First-principles data

barium hafnium oxide BaHf₂O₅ (C2/m), ε_[010] = +2.25%, uniaxial / DFT (PBEsol) / total energy per atom referenced to zero strain: 5.414 meV per atom / uniaxial stress (tension positive): 5.362 GPa
TiTa₂NbCo₈ intermetallic (P3m1) / r2SCAN meta-GGA (remark: doubtful) / DOS within ~0.4 eV of EF: 1.255 states/eV per atom / DOS spin polarization near EF: -20.17 % / largest single-site spin moment (m_max): 1.532 μ_B